DFT results

Task: estimate the DFT (r2SCAN) result for LiVSe2 (P-3m1, #164).
Answer: largest site-resolved magnetic moment 1.85 μ_B, saturation magnetic polarisation J_s 0.31 T, absolute DOS spin polarization at E_F 100 % and energy of the lowest non-ferromagnetic order relative to the ferromagnetic state 2 meV per magnetic atom

Task: estimate the r2SCAN+U, with faces that a learned potential relaxed and DFT didn't result for Li2Mn3F12 (P312, #149).
Answer: E_f (5 nm NP, from slabs relaxed by MLIP, not DFT) -2.763 eV per atom

Q: What does DFT-PBE give for Y2ReOs3 (P6_3/mmc, #194)?
A: The computed band-gap energy is 0.00 eV.

Task: estimate the r2SCAN+U result for Mn2SnVO6 (P1, #1).
Answer: volume per atom 11.4 Å³ per atom

Q: What does DFT (r2SCAN) give for K5Ni2O6 (Cm)?
A: The calculated density is 2.51 g/cm³, the energy above the convex hull of competing phases is 81 meV/atom and the crystal binding energy relative to isolated atoms is 3.61 eV per atom.

Task: estimate the DFT (r2SCAN) result for Ni3PtN (Pm-3m, #221).
Answer: compression modulus 239 GPa

Task: estimate the r2SCAN+U result for GaCrV2O6 (R3).
Answer: largest site-resolved magnetic moment 2.42 μ_B, saturation magnetic polarisation J_s 0.00 T and energy of the lowest non-ferromagnetic order relative to the ferromagnetic state -7.1 meV per magnetic atom

Task: estimate the DFT (r2SCAN) result for Ta3Co8Be3 (Fm-3m, #225).
Answer: volume per atom 11.4 Å³ per atom

Task: estimate the hybrid DFT (HSE06) result for RbKTe3 (Pmmn).
Answer: computed smallest direct gap 1.26 eV

Q: What does DFT (r2SCAN) give for K3Ho(PO4)2 (P21/m)?
A: The volume per atom is 13.7 Å³ per atom.

Q: What does r2SCAN+U give for Cs2CoO3 (Cmcm)?
A: The largest site-resolved magnetic moment is 2.84 μ_B, the saturation magnetic polarisation J_s is 0.00 T and the energy of the lowest non-ferromagnetic order relative to the ferromagnetic state is -296 meV per magnetic atom.

Q: What does DFT (r2SCAN) give for CsYHfO4 (P-1, #2)?
A: The calculated density is 5.66 g/cm³, the energy above the convex hull of competing phases is 44 meV/atom and the crystal binding energy relative to isolated atoms is 6.54 eV per atom.

Q: What does DFT-PBE give for VFeB (P-62m, #189) (nonmagnetic calculation)?
A: The compression modulus is 282 GPa.

Q: What does r2SCAN+U give for BaLaBiMnO6 (P2_1, #4)?
A: The largest site-resolved magnetic moment is 2.67 μ_B, the saturation magnetic polarisation J_s is 0.00 T and the energy of the lowest non-ferromagnetic order relative to the ferromagnetic state is -8 meV per magnetic atom.

Task: estimate the DFT (r2SCAN) result for chalcopyrite LiGaSe2.
Answer: formation energy per atom -1.06 eV per atom

Q: What does DFT (r2SCAN) give for rock-salt TiC (Fm-3m, #225)?
A: The formation energy per atom is -0.96 eV per atom.
Experiment gives it a formation enthalpy of -184.5 kJ/mol (298.15 K).

Task: estimate the r2SCAN+rVV10 result for Ba2RhSb2 (Ibam, #72).
Answer: formation energy per atom -0.89 eV per atom

Task: estimate the AFQMC on cohesion (with the RPA's size correction) result for AlAsO4 (I-4).
Answer: AFQMC atomization energy per atom 5.18 eV per atom and correlation share of E_coh 39 %

Q: What does hybrid DFT (HSE06) give for Zn3ScN3 (P6_3/mmc, #194)?
A: The volume per atom is 11.4 Å³ per atom.

Q: What does hybrid DFT (HSE06) give for BeB2 (F-43m, #216)?
A: The computed smallest direct gap is 1.74 eV.

Task: estimate the PBE linear response result for KLaRu2O6 (R32, #155) (transition: Curie).
Answer: θ_CW (linear response) 257 K, magnon bandwidth from linear-response theory 217 meV and spin wave stiffness coefficient calculated by the linear-response method 134 meV Å²

Task: estimate the DFT (r2SCAN) result for Rb2PdTeO5 (Imma).
Answer: total magnetic moment per atom 0.00 μB/atom

Q: What does r2SCAN+rVV10 give for Tl4Ge3Te8 (C2)?
A: The calculated density is 6.98 g/cm³, the energy above the convex hull of competing phases is 11 meV/atom and the crystal binding energy relative to isolated atoms is 2.97 eV per atom.

Q: What does r2SCAN+rVV10 give for NiGa2Se4 (P-3m1)?
A: The total magnetic moment per atom is 0.00 μB/atom.

Task: estimate the DFT-PBEsol result for PdRhO4 (P2/m, #10).
Answer: volume per atom 10.3 Å³ per atom

Task: estimate the DFT (r2SCAN) result for Li2LaMg (Fm-3m, #225).
Answer: formation energy per atom 0.02 eV per atom

Task: estimate the DFT (r2SCAN) result for ZrMn4As2 (P42/mnm).
Answer: calculated density 7.28 g/cm³, energy above the convex hull of competing phases 87 meV/atom, crystal binding energy relative to isolated atoms 3.93 eV per atom and density of states at the Fermi energy 0.71 per eV per atom

Task: estimate the DFT (r2SCAN) result for MgMnCd2 (Fm-3m).
Answer: computed band-gap energy 0.00 eV

Task: estimate the DFT-PBE result for BaTa2O6 (Imma, #74).
Answer: formation energy per atom -2.91 eV per atom

Task: estimate the DFT (r2SCAN) result for TmRh3Si2 (Imma, #74).
Answer: calculated density 9.53 g/cm³, energy above the convex hull of competing phases -28 meV/atom and density of states at the Fermi energy 0.15 per eV per atom

Q: What does r2SCAN+U give for AgNiFeF6 (P4/nmm, #129)?
A: The formation energy per atom is -2.17 eV per atom.

Task: estimate the r2SCAN+rVV10 result for LiAg2I3 (Cmme, #67).
Answer: total magnetic moment per atom 0.00 μB/atom